* interstitial C near the interface of SiO2 on 4H-SiC(1-100), 1.0 Å into the amorphous SiO2 from interface 2, bonded to 1 C + 1 O at charge +2, bonded to 1 C + 1 O + 1 Si at charge -2: HISS (remark: one site in one model; a metastable level in HSE06; the same calculation in HSE06 missed its lab check) transition level above valence band of 4H-SiC (+2/+1) 0.53 eV